DFT results

1. Mo₆WC₇ (P6̄m2), (112̄0) in-plane biaxial strain of +1.6%: PBEsol DOS near EF (about ±0.4 eV) 0.215 states/eV per atom, energy relative to the unstrained structure 12.94 meV/atom, mean in-plane normal stress in the tension-positive convention 12.81 GPa